PBE+D3(BJ) predicts that aluminium nitride has a me* of 0.31 mₑ.
PBE+D3(BJ) predicts that NaInO2 [R-3m] (-0.75% uniaxial strain along [0001]) has a me* of 0.28 mₑ.
GLLB-SC gives antifluorite Li2Se [Fm-3m] (+0.5% biaxial strain in the (001) plane) (remark: doubtful) a me* of 0.39 mₑ.
optB86b-vdW predicts that ordered Sc0.5In0.5N [R-3m, rhombohedral] has a me* of 0.71 mₑ.
RPBE gives InAlPAs [Pmm2, orthorhombic] (-0.5% biaxial strain in the (001) plane) a me* of 0.08 mₑ.
LDA predicts that AlB2N2P [I-4m2, tetragonal] (-1.2% uniaxial strain along [100]) has a me* of 0.32 mₑ.
PBEsol predicts that B3N2P [I-4m2, tetragonal] has a me* of 0.41 mₑ.
In experiments on Cu2O (Pn-3m), the electron mass is 0.99 m_e. MS2 gives cuprite red copper oxide a me* of 0.99 mₑ.
In the lab, unstrained SiC (alpha, wurtzite, P63mc) shows an electron mass of 0.6 m_e (300 K). PBEsol gives wurtzite carborundum (+1.5% shear strain between [0001] and [11-20]) a me* of 0.35 mₑ.
Measurements on RbI (Fm-3m) find an electron mass of 0.72 m_e (polaron mass, low temperature, cyclotron resonance). LDA gives rock-salt rubidium iodide a me* of 0.30 mₑ.
PBE gives AlBP2 [P3m1] (+1% biaxial strain in the (11-20) plane, other dimensions held) a me* of 0.29 mₑ.
SCAN predicts that YScGa2N4 [P4mm, tetragonal] (on the lattice of YScIn2N4) has a me* of 0.13 mₑ.